Within r²SCAN molecular dynamics, the recoil ejection of Mo from the surface of F/Mo(100) at a coverage of 5.1 atoms/nm² (kick along the outward normal to the Mo atom, which has 9 Mo-Mo and 1 Mo-F bonds to the surface and lies 1.48 Å below the highest atom, 0.79 nm² cell at 0 K, one trajectory after a recoil of 7.082 eV) is found to have a local magnetic moment in the atomic spheres of the Mo at 178.55 fs of 4.51 μ_B and a local magnetic moment in the atomic spheres of the Mo at 230.73 fs of 4.54 μ_B.